First-principles data

r2SCAN predicts that a half-Heusler TiIrAs(1 1 0) slab (10.4 Å thick film) has a ⟨dNN⟩ of 2.487 Å, a slab thickness d between the centres of the outermost atoms of 8.586 Å and a closest atom–atom distance of 2.401 Å.
HSE06 gives Pt4NiPd3Au4Ga4 (I4mm) a theoretical band gap Eg of 0.00 eV.